DFT results

N_O point defect close to the interface of amorphous HfO2 on amorphous In3GaZn2O8, within non-crystalline In3GaZn2O8, 0.5 Å from interface no. 1 / TASK (remark: one site in one model; the glass itself may hold the carrier; includes a wider rearrangement of the stack; the same calculation in HSE06 missed its lab check) / (+5/0) charge transition level above the VBM of amorphous In3GaZn2O8: 0.70 eV / (0/-1) charge transition level above the VBM of amorphous In3GaZn2O8: 0.91 eV